DFT results

Crystal & System & Functional & Remark & Result \\
\hline
a-HfO2/a-InGaZn4O7 interface with a nearby oxygen vacancy & a-InGaZn4O7 side, 5.5 Å from interface 1, local coordination 1 In + 3 Zn & hybrid DFT (HSE06) & one site in one model; one charge is only metastable; the glass itself may hold the carrier; a nearby site is lower; a lower state of another sort isn't counted; not converged with the cell's size; a lower structure may be missing; this method missed its lab check; includes rebonding & E − E_V of amorphous InGaZn4O7 for the vertical +1 → +2 transition 1.74 eV; reorganization energy in the final charge state, q = +1 → +2 1.02 eV; configuration-coordinate difference ΔQ between the +2 and +1 charge states 5.6 amu^½ Å \\
a-Al2O3/a-InGaZn4O7 interface with a nearby oxygen vacancy & 6.7 Å from interface 2 in a-InGaZn4O7, coordinated by 1 Ga, 1 In and 1 Zn & hybrid DFT (HSE06) & one site in one model; a metastable level; the glass itself may hold the carrier; this method missed its lab check; includes rebonding & E − E_V of amorphous InGaZn4O7 for the vertical +1 → 0 transition 2.82 eV; reorganization energy in the final charge state, q = +1 → 0 1.26 eV; E − E_V of amorphous InGaZn4O7 for the vertical 0 → +1 transition 0.13 eV; reorganization energy in the final charge state, q = 0 → +1 1.43 eV; configuration-coordinate difference ΔQ between the +1 and 0 charge states 17.3 amu^½ Å \\